Compound, Case, Theory, Remark, "Infrared intensity (per cell, field normal to the surface) [km/mol]"
(101) surface of α-cristobalite SiO2 with 4.9 Q³ silanols/nm², "band of the bend of OH bonded to Sn (mixed with the bend of OH bonded to Si; one mode per cell) at the reacting site after the step Sn-O-H* + HfCl4 → Sn-O-HfCl3* + HCl (earlier: SnCl4 binds at O-H and loses Cl as HCl, then H2O replaces the grafted group's Cl with OH, releasing HCl (three times)), 1.6 nm² cell", rev-vdW-DF2, not checked against measurements; the product may have lower forms, 10